pristine p(2×2)-reconstructed Ge(100) with buckled dimers, W atom (in C5O5W; bonded to 5 C, and to Ge of the surface) of reacted W(CO)6 (split into C5O5W (on Ge) and CO (on Ge)), coverage 0.78 per nm² by HSE06 ΔSCF on r²SCAN+rVV10 geometries (remark: its lab check passed, but had no case like this; its calibration, in a metal, may not carry over; other products may be lower; less sure for a transition metal in a compound) → core-level W 4f7/2 binding energy (from the vacuum level of the adsorbate-free surface, calibrated to one measured line) 35.63 eV